First-principles data

bare tungsten(110), reaction Hf(NMe2)4 → C8H23HfN4* + H* (by C-H scission; Hf(NMe2)4 = tetrakis(dimethylamido)hafnium) at a full inhibitor layer of benzoic acid (bound by PhCOOH → C7H5O2* + ½ H2; 2.0 per nm²), less one molecule per cell,, simulation cell cross-section 1.48 nm² by rev-vdW-DF2//r²SCAN+rVV10 (remark: not checked against measurements) => ETS − E(separated reactants) -1.38 eV, surface reaction barrier starting from the adsorbed state 0.28 eV, ΔE‡ shift of the TS level by the inhibitor (inhibited − uninhibited, best site on each) 1.66 eV, final-state energy with products adsorbed, relative to reactants at infinite separation -1.82 eV
bare ruthenium(0001), reaction C3H7O* + H2 → iPrOH + H* at a full inhibitor layer of isopropanol (bound by iPrOH → C3H7O* + ½ H2; 3.8 per nm²), simulation cell cross-section 1.57 nm² by RPBE//r²SCAN+rVV10 (remark: r2SCAN+rVV10 missed its lab check on layers' densities and losses; a lower path may exist) => ETS − E(separated reactants) 0.44 eV
amorphous Al2O3 surface bearing 7.2 OH groups per nm², reaction MoCl5 → MoCl4* + Cl* at a full inhibitor layer of pinacolborane (bound by HBpin + H* → BC6H12O2* + H2; 2.7 per nm²), less one molecule per cell,, simulation cell cross-section 1.11 nm² by rev-vdW-DF2//r²SCAN+rVV10 (remark: not checked against measurements; from a constrained structure, not a true saddle; one patch of a glass that a learned potential made; the slab has a lower form) => ETS − E(separated reactants) -0.40 eV, surface reaction barrier starting from the adsorbed state 0.67 eV, ΔE‡ shift of the TS level by the inhibitor (inhibited − uninhibited, best site on each) 1.01 eV
bare copper(111), reaction C8H18O3P* + H2 → OctPO3H2 + H* at a full inhibitor layer of octylphosphonic acid (bound by OctPO3H2 → PC8H18O3* + ½ H2; 5.4 per nm²), simulation cell cross-section 1.48 nm² by RPBE//r²SCAN+rVV10 (remark: r2SCAN+rVV10 missed its lab check on layers' densities and losses; a higher saddle may lie on the way) => ETS − E(separated reactants) 1.27 eV, max ΔE‡ from a minimum on the path 0.39 eV
amorphous HfO2 surface bearing 6.7 OH groups per nm², reaction [C6H6N]* + InMe3 → Me* + [C6H6N]InMe2 (InMe3 = trimethylindium) at a full inhibitor layer of aniline (bound by aniline + OH* → C6H6N* + H2O; 4.2 per nm²), less one molecule per cell,, simulation cell cross-section 1.19 nm² by rev-vdW-DF2//r²SCAN+rVV10 (remark: not checked against measurements; from a constrained structure, not a true saddle; one patch of a glass that a learned potential made; the products lie above the transition state) => ETS − E(separated reactants) 0.44 eV
amorphous Si3N4 with 4.3 NH2 and 4.3 NH per nm², reaction N-H* + HfCl4 → N-HfCl3* + HCl at a full inhibitor layer of pinacolborane (bound by HBpin + H* → BC6H12O2* + H2; 1.7 per nm²), 1.16 nm² cell by ωB97M-V//r²SCAN+rVV10 (remark: not checked against measurements; an unconfirmed saddle; its edge-sharing tetrahedra may be unusually reactive; one patch of a glass that a learned potential made; the slab has a lower form) => ETS − E(separated reactants) -0.45 eV, surface reaction barrier starting from the adsorbed state 1.49 eV, ΔE‡ shift of the TS level by the inhibitor (inhibited − uninhibited, best site on each) 0.88 eV
methylated amorphous SiO2 with 2.8 Si-CH3/nm² and 1.4 OH/nm² (model of SiOCH), reaction Ru(tmm)(CO)3 → Ru(tmm)(CO)2* + CO (Ru(tmm)(CO)3 = tricarbonyl(trimethylenemethane)ruthenium) at a full inhibitor layer of bis(dimethylamino)dimethylsilane (bound by SiMe2(NMe2)2 + H* → SiC4H12N* + C2H7N; 0.7 per nm²), simulation cell cross-section 1.45 nm² by HSE06-D3(BJ)//r²SCAN+rVV10 (remark: not checked against measurements; a spectator ligand has slipped on or left its metal; from a constrained structure, not a true saddle; one patch of a glass that a learned potential made; the constraint may raise the top; the slab may have a lower form; the true top may be higher) => ETS − E(separated reactants) 1.86 eV, surface reaction barrier starting from the adsorbed state 2.53 eV, ΔE‡ shift of the TS level by the inhibitor (inhibited − uninhibited, best site on each) 0.71 eV
bare cobalt(0001), reaction Hf(NMe2)4 → Hf(NMe2)3* + NMe2* (Hf(NMe2)4 = tetrakis(dimethylamido)hafnium) at a full inhibitor layer of butylphosphonic acid (bound by BuPO3H2 → PC4H10O3* + ½ H2; 5.4 per nm²), simulation cell cross-section 1.47 nm² by r²SCAN+rVV10 (remark: not checked against measurements; a surface atom is drawn up, over an unknown barrier; the top may be a constrained point on the way into the layer) => ETS − E(separated reactants) 4.35 eV
bare Mo(110), reaction C8H18O3P* + H2 → OctPO3H2 + H* at a full inhibitor layer of octylphosphonic acid (bound by OctPO3H2 → PC8H18O3* + ½ H2; 5.9 per nm²), 1.54 nm² cell by r²SCAN+rVV10 (remark: this method missed its lab check on layers' densities and losses) => ETS − E(separated reactants) 1.09 eV, final-state energy with products adsorbed, relative to reactants at infinite separation 1.09 eV, reaction energy between isolated reactants and isolated products, surface annealed 1.52 eV
clean C54-TiSi2(001), reaction Hf(MeCp)2Me(OMe) → Hf(MeCp)2Me* + OMe* (Hf(MeCp)2Me(OMe) = methoxo(methyl)bis(methylcyclopentadienyl)hafnium), simulation cell cross-section 1.57 nm² by RPBE//r²SCAN+rVV10 (remark: r2SCAN+rVV10 missed its lab check on barriers; the saddle may be that of another motion; the slab has a lower form) => ETS − E(separated reactants) 1.12 eV, max ΔE‡ from a minimum on the path 0.63 eV
Si(100)-(2×1) surface with one NH2 and one H per dimer and all NH2 groups aligned on one side of the row, reaction Si-H* + Ru(tmm)(CO)3 → Si-Ru(CO)3(tmm·H)* (Ru(tmm)(CO)3 = tricarbonyl(trimethylenemethane)ruthenium) at a full inhibitor layer of butanethiol (bound by BuSH + NH2* → C4H9S* + NH3; 3.4 per nm²), less one molecule per cell,, simulation cell cross-section 1.18 nm² by r²SCAN+rVV10 (remark: not checked against measurements; its electronic state is in doubt) => ETS − E(separated reactants) 1.17 eV, surface reaction barrier starting from the adsorbed state 1.78 eV, ΔE‡ shift of the TS level by the inhibitor (inhibited − uninhibited, best site on each) -0.09 eV
amorphous MoO3 with 4.1 OH/nm² (model of the native oxide on Mo), reaction O-H* + Ru(EtCp)2 → O-Ru(EtCp)* + EtCpH (Ru(EtCp)2 = bis(ethylcyclopentadienyl)ruthenium) at a full inhibitor layer of butanethiol (bound by BuSH + OH* → C4H9S* + H2O; 4.1 per nm²), less one molecule per cell,, simulation cell cross-section 1.46 nm² by rev-vdW-DF2//r²SCAN+rVV10 (remark: not checked against measurements; a spectator ligand has slipped on or left its metal; from a constrained structure, not a true saddle; one patch of a glass that a learned potential made) => ETS − E(separated reactants) 1.14 eV, surface reaction barrier starting from the adsorbed state 2.03 eV, ΔE‡ shift of the TS level by the inhibitor (inhibited − uninhibited, best site on each) 1.13 eV
clean TiN(100) surface, reaction Mn(EtCp)2 → C14H17Mn* + H* (by C-H scission, on the surface's metal atoms; Mn(EtCp)2 = bis(ethylcyclopentadienyl)manganese), simulation cell cross-section 1.16 nm² by r²SCAN+rVV10 (remark: this method missed its lab check on barriers; crowded by its periodic images; the gas's spin state is unsure) => ETS − E(separated reactants) -1.28 eV
w-CoO(0001) with a bridging OH density of 5.7 × 10¹⁴ cm⁻² (Co native oxide model), reaction SiMe2(NMe2)2 → SiMe2(NMe2)* + NMe2* (SiMe2(NMe2)2 = bis(dimethylamino)dimethylsilane), simulation cell cross-section 1.40 nm² by r²SCAN+rVV10 (remark: this method missed its lab check on barriers) => ETS − E(separated reactants) -0.26 eV
W native oxide, modeled as a-WO3 with 4.1 OH/nm², reaction O-H* + MoO2Cl2 → O-MoO2Cl* + HCl at a full inhibitor layer of 3-hexyne (bound by hexyne + H* → C6H11*; 2.7 per nm²), simulation cell cross-section 1.46 nm² by optB88-vdW//r²SCAN+rVV10 (remark: not checked against measurements; from a constrained structure, not a true saddle; one patch of a glass that a learned potential made) => ETS − E(separated reactants) 1.04 eV, surface reaction barrier starting from the adsorbed state 1.71 eV, ΔE‡ shift of the TS level by the inhibitor (inhibited − uninhibited, best site on each) 1.32 eV
hydroxylated w-ZnO(0001) with 5.6 bridging OH nm⁻², reaction HfCl4 → HfCl3* + Cl* at a full inhibitor layer of (dimethylamino)trimethylsilane (bound by SiMe3(NMe2) + H* → SiC3H9* + C2H7N; 2.8 per nm²), simulation cell cross-section 1.44 nm² by ωB97M-V//r²SCAN+rVV10 (remark: not checked against measurements; the polar slab has an unscreened field) => ETS − E(separated reactants) 0.50 eV, surface reaction barrier starting from the adsorbed state 0.87 eV